Simulation summary

With r2SCAN+rVV10, we obtain for an O atom (bonded to C and Si; one of 2 alike) of intact adsorbed Si(OEt)4 on hydroxylated monoclinic HfO2(-111), with 2.3 terminal OH and 2.3 bridging OH per nm² (coverage 0.76 per nm²) a d(O–C) of 1.41 Å, a d(O–Si) of 1.70 Å and a vertical distance above the highest heavy atom of the adsorbate-free surface of 2.2 Å.
With ωB97M-V//r2SCAN+rVV10, we obtain for (dimethylamino)trimethylsilane adsorbed on amorphous SiO2 with 4.1 OH per nm² (1.45 nm² cell) (remark: not checked against measurements; one patch of a glass that a learned potential made; the slab has a lower form) a molecular adsorption energy, E(surface + molecule) − E(surface) − E(molecule) of -1.06 eV.
Calculations on the reaction N-[C3H7Cl2Si]* + MoCl5 → N-MoCl4* + [C3H7Cl2Si]Cl at a full inhibitor layer of trichloro(propyl)silane (bound by Si(nPr)Cl3 + H* → SiC3H7Cl2* + HCl; 2.6 per nm²) on a-Si<sub>3</sub>N<sub>4</sub> with an areal density of 4.3 per nm² for NH<sub>2</sub> and 4.3 per nm² for NH (A = 1.16 nm² per cell) with optB88-vdW//r2SCAN+rVV10 (remark: not checked against measurements; from a constrained structure, not a true saddle; its edge-sharing tetrahedra may be unusually reactive; one patch of a glass that a learned potential made; the slab has a lower form) yield a ΔE<sub>TS</sub> (vs. separated reactants) of 2.97 eV and a surface reaction barrier starting from the adsorbed state of 3.93 eV.
With optB88-vdW//r2SCAN+rVV10, we obtain for tricarbonyl(cycloheptatriene)molybdenum adsorbed on a full inhibitor layer of bis(dimethylamino)dimethylsilane (bound by SiMe2(NMe2)2 + H* → SiC4H12N* + C2H7N; 1.8 per nm²) on amorphous Al2O3 with 7.2 OH per nm² (1.11 nm² cell) (remark: not checked against measurements; one patch of a glass that a learned potential made; the slab has a lower form) a molecular adsorption energy, E(surface + molecule) − E(surface) − E(molecule) of -0.86 eV.
Calculations on an In atom (neighbours O at 2.03, 2.09, 2.13, 2.16 and 2.23 Å; H at 2.03 Å; nearest metal In at 3.17 Å; 2.03 Å from the defect) at interstitial H (charge 0; as H on metal; nearest metals In at 2.0 Å, In at 2.1 Å, Zn at 3.1 Å, In at 3.2 Å and In at 3.5 Å) in In-Zn-O in the amorphous phase (In:Zn at. ratio 5:1) with r2SCAN (remark: a learned potential made the glass; the structure isn't a minimum in HSE06; this form is never the stable one in HSE06) yield a local s spin magnetization inside the PAW sphere of -0.012 electrons, a p-orbital spin population in the atom's PAW sphere of -0.006 electrons and a d-projected spin population within the atomic PAW sphere of 0.021 electrons.
Calculations on the reaction RuCl4* + AlCl2* → AlCl3* + RuCl3* on Al-terminated RuAl(100) with harmonic transition-state theory on r2SCAN+rVV10//rev-vdW-DF2 (remark: the same calculation in rev-vdW-DF2 missed its lab check on barriers; a bond is so stretched that an adsorbate may be little more than its pieces; the saddle is only one stage's, and another may be higher; DFT didn't follow the whole path) yield a log10 of the site-normalized backward rate constant in s⁻¹ at unit coverages, 300 °C of 2.5.
With ωB97M-V with measured sublimation enthalpies, we obtain for the reaction Mo(CH2CHCH2)Cp(CO)2(g) + 16/3 O3(g) → Mo(s) + 8 CO2(g) + 2 CO(g) + 5 H2(g) (remark: this method missed its lab check) a reaction enthalpy ΔH at T = 298 K of -43.09 eV.
Calculations on an O atom (neighbours Ga at 1.82 Å (which has 4 O), Ga at 1.86 Å (4 O), In at 2.23 Å (6 O); 2.54 Å from the defect) at an O vacancy holding one H (charge +1; as H on metal; the missing O was bonded to 1 In, 1 Ga and 2 Zn; nearest metals Ga at 2.0 Å, Zn at 2.2 Å, Zn at 2.4 Å, In at 3.0 Å and Ga at 3.1 Å) in InGaZnO<sub>4</sub> (amorphous) with HSE06 on r2SCAN geometries (remark: such values missed their lab check; a learned potential made the glass) yield a ¹⁷O C_Q of 5.40 MHz and an asymmetry parameter η of the electric field gradient tensor of 0.54.